First-principles data

r²SCAN+U gives FeMoO4F (C2/c) an electron density of states mass of 6.5 m_e, an effective density of conduction states at 300 K of 4.2e+20 per cm³, a distance to the next conduction band of its spin of 0.00 eV, a hole mass of 5.2 m_e, a hole density of states mass of 8.2 m_e and an effective density of valence states at 300 K of 5.9e+20 per cm³.

r²SCAN+U predicts that monoclinic CuNiFe4O8 (C2/m) has an electron density of states mass of 2.6 m_e, an effective density of conduction states at 300 K of 1e+20 per cm³, a distance to the next conduction band of its spin of 0.08 eV, a distance to the conduction bottom of the other spin of 0.82 eV, a hole mass of 3.3 m_e and a hole density of states mass of 2.6 m_e.

r²SCAN+rVV10 predicts that monoclinic Cs2Ag2USe4 (C2/m) has an electron density of states mass of 7.3 m_e, an effective density of conduction states at 300 K of 4.9e+20 per cm³, a distance to the next conduction band of its spin of 0.13 eV, a hole mass of 2.2 m_e, a hole density of states mass of 4.0 m_e and an effective density of valence states at 300 K of 2e+20 per cm³.

r²SCAN+U gives monoclinic Na2VSiO4(CO3) (P2_1/m) an electron density of states mass of 7.5 m_e, an effective density of conduction states at 300 K of 5.2e+20 per cm³, a distance to the next conduction band of its spin of 0.00 eV, a distance to the conduction bottom of the other spin of 0.75 eV, a hole mass of 5.0 m_e and a hole density of states mass of 4.0 m_e.

r²SCAN+U predicts that spinel manganous ferrite has an electron density of states mass of 1.6 m_e, an effective density of conduction states at 300 K of 5.1e+19 per cm³, a distance to the next conduction band of its spin of 0.00 eV, a distance to the conduction bottom of the other spin of 2.33 eV, a hole mass of 1.1 m_e and a hole density of states mass of 1.6 m_e.

r²SCAN+U gives monoclinic LuMnF7 (P2_1/m) an electron density of states mass of 8.2 m_e, an effective density of conduction states at 300 K of 5.9e+20 per cm³, a distance to the next conduction band of its spin of 0.00 eV, a hole mass of 14 m_e, a hole density of states mass of 9.4 m_e and an effective density of valence states at 300 K of 7.2e+20 per cm³.

r²SCAN+rVV10 gives triclinic C14H28CuN2O12S2 (P-1) an electron density of states mass of 15 m_e, an effective density of conduction states at 300 K of 1.4e+21 per cm³, a distance to the next conduction band of its spin of 2.58 eV, a distance to the conduction bottom of the other spin of 2.59 eV, a hole mass of 5.0 m_e and a hole density of states mass of 6.4 m_e.

r²SCAN+rVV10 predicts that Li3Mg5PbSb3 (R3m) has an electron density of states mass of 0.65 m_e, an effective density of conduction states at 300 K of 1.3e+19 per cm³, a distance to the next conduction band of 0.41 eV, a hole mass of 0.47 m_e, a hole density of states mass of 1.2 m_e and an effective density of valence states at 300 K of 3.4e+19 per cm³.